First-principles data

crystal  space group  functional  density [g/cm³]  energy above competing phases [meV/atom]  cohesive energy [eV/atom]  lab value
Tl4SnTe3  I4/mcm  r2SCAN+rVV10  8.63  0  2.88  density = 8.6 g/cm³ (tetragonal, directly measured)